clean InN(0001)-2×2 with In adatoms, neutral As atom on N's site, 1.30 nm² cell / r2SCAN+rVV10 (remark: includes a rearrangement of the surface) / q(As), Bader, 4th atomic layer -1.06 e